DFT (r2SCAN) gives Co6Hf2Mn (Fmmm) (remark: metallic, and in good metals electrons carry most of the heat) a Pugh's ductility index (B/G) of 1.95, a longitudinal sound velocity of 5.17 km s⁻¹, a transverse sound velocity of 2.86 km s⁻¹, a Debye velocity of 3.18 km s⁻¹, a Debye temperature θD of 401 K and a glass limit of κ_lat of 1.1 W/(m·K).